Calculated properties

formula & symmetry & case & functional & result \\
\hline
ordered Mg0.5Cd0.5Se0.5Te0.5 & R3m, No. 160 & (11-20)-oriented surface, 6.6-Å-thick slab & r2SCAN & valence band maximum below the vacuum level 5.79 eV \\
Ag2In3 & C2/m & (100) surface, 9.0 Å film & PBEsol & work function φ 4.23 eV \\